compound	system	method	remark	result
wurtzite Ga0.75Sc0.25N with Gd on 2.08% of the cation sites	stress-free, one quasi-random Ga35Sc12GdN48 cell, uniform polarization reversal through the layered hexagonal structure	r2SCAN+rVV10	not checked against measurements	switching barrier 261.3 meV per formula unit; energy of the reversed state relative to the start, with the dopants left in place 5.3 meV per formula unit
polar orthorhombic (Pca21) HfO2 with Al on 18.8% of the cation sites and compensating vacancies on 4.69% of the O sites	fully relaxed, one Hf26Al6O61 SQS, lowest unconstrained polarization switching pathway found for 32 f.u.	r²SCAN	not checked against measurements; the polar phase is strongly distorted	switching barrier 3.4 meV per formula unit
wurtzite GaN doped with 8.33% Gd on the cation sites	(0001) film, in-plane biaxial strain +1%, a single quasi-random Ga44Gd4N48 configuration, best (lowest) unconstrained path found for reversing P in 48 f.u.	HSE06 on r2SCAN+rVV10 geometries	not checked against measurements	switching barrier 87.8 meV per formula unit
Ce-doped polar orthorhombic Hf0.5Zr0.5O2 (Pca2₁) with Ce on 18.8% of cation sites	mechanically free, single SQS configuration Hf13Zr13Ce6O64, uniform polarization flip, spacer layers turn polar and polar layers turn into spacers	HSE06 on r2SCAN+rVV10 geometries	not checked against measurements	switching barrier 25.8 meV per formula unit
wurtzite AlN doped with 37.5% Sc on the cation sites	σ = 0, Al30Sc18N48 SQS (one configuration), homogeneous P reversal, wurtzite → h-BN-like → inverted wurtzite	HSE06 on r2SCAN+rVV10 geometries	not checked against measurements; probably an upper bound	switching barrier 62.3 meV per formula unit
polar orthorhombic (Pca21) ZrO2 with Y on 6.25% of the cation sites and F on 3.12% of the anion sites	stress-free, one quasi-random Zr30Y2O62F2 cell, uniform polarization reversal with the polar and spacer layers swapping roles	HSE06 on r2SCAN+rVV10 geometries	not checked against measurements	switching barrier 54.9 meV per formula unit
noncentrosymmetric orthorhombic Pca2₁ polymorph of Hf0.5Zr0.5O2	biaxially strained (-3%) (111) film, single Hf16Zr16O64 SQS, coherent polarization reversal through the tetragonal structure	PBEsol	not checked against measurements; the tetragonal structure is distorted	switching barrier 36.1 meV per formula unit; spontaneous polarization (half the charge switched along c) 60.2 μC/cm²
polar orthorhombic (Pca21) Hf0.5Zr0.5O2 with Al on 12.5% of the cation sites and F on 6.25% of the anion sites	stress-free, one quasi-random Hf14Zr14Al4O60F4 cell, uniform polarization reversal with oxygen crossing the cation planes, through Pbcm	LDA	not checked against measurements; a more distorted form of the stress-free polar phase is lower	switching barrier 146.0 meV per formula unit; energy of the reversed state relative to the start, with the dopants left in place 15.6 meV per formula unit; spontaneous polarization (half the charge switched along c) 77.8 μC/cm²
polar orthorhombic (Pca21) ZrO2 with Ca on 3.12% of the cation sites and compensating vacancies on 1.56% of the O sites	(001) film at -3% biaxial strain, one quasi-random Zr31CaO63 cell, lowest unconstrained path found for polarization reversal in 32 formula units	HSE06 on r2SCAN+rVV10 geometries	not checked against measurements; the path passes a structure below both polar states	switching barrier 23.6 meV per formula unit
Hf0.5Zr0.5O2:(V,N) in the polar Pca2₁ phase, 12.5% cation-site V and 6.25% anion-site N	stress-free, one Hf14Zr14V4O60N4 SQS, homogeneous ferroelectric reversal along the tetragonal-mediated path	LDA	not checked against measurements; the tetragonal structure is distorted	switching barrier 65.7 meV per formula unit; energy of the reversed state relative to the start, with the dopants left in place 27.3 meV per formula unit; spontaneous polarization (half the charge switched along c) 44.5 μC/cm²
Hf0.25Zr0.75O2, polar orthorhombic Pca21 structure, O sublattice 4.69% vacant with no charge compensation	stress-free, one Zr24Hf8O61 SQS, homogeneous ferroelectric reversal along the tetragonal-mediated path	r²SCAN	not checked against measurements	switching barrier 49.7 meV per formula unit; energy of the reversed state relative to the start, with the dopants left in place 0.6 meV per formula unit; spontaneous polarization (half the charge switched along c) 54.5 μC/cm²
Ce-doped polar orthorhombic Hf0.5Zr0.5O2 (Pca2₁) with Ce on 6.25% of cation sites	(001) film, in-plane biaxial strain -3%, a single quasi-random Hf15Zr15Ce2O64 configuration, best (lowest) unconstrained path found for reversing P in 32 f.u.	r²SCAN	not checked against measurements; the path passes a structure below both polar states	switching barrier 33.3 meV per formula unit
polar orthorhombic (Pca21) HfO2 with Ca on 3.12% of the cation sites and compensating vacancies on 1.56% of the O sites	(001) film at -1% biaxial strain, one quasi-random Hf31CaO63 cell, lowest unconstrained path found for polarization reversal in 32 formula units	r2SCAN+rVV10	not checked against measurements; the path passes a structure below both polar states	switching barrier 33.3 meV per formula unit
wurtzite Ga0.75Sc0.25N with compensating vacancies on 4.17% of the cation sites and compensating vacancies on 4.17% of the N sites	stress-free, one quasi-random Ga34Sc12N46 cell, lowest unconstrained path found for polarization reversal in 48 formula units	HSE06 on r2SCAN+rVV10 geometries	not checked against measurements	switching barrier 91.2 meV per formula unit
wurtzite ZnO doped with 50% Cd on the cation sites	fully relaxed, one Zn24Cd24O48 SQS, lowest unconstrained polarization switching pathway found for 48 f.u.	LDA	not checked against measurements	switching barrier 51.8 meV per formula unit
polar orthorhombic (space group No. 29) HfO2 co-substituted with Y (3.12% of cation sites) and Gd (3.12% of cation sites) plus compensating O-site vacancies (1.56% of O sites)	fully relaxed, one Hf30YGdO63 SQS, lowest unconstrained polarization switching pathway found for 32 f.u.	LDA	not checked against measurements	switching barrier 49.8 meV per formula unit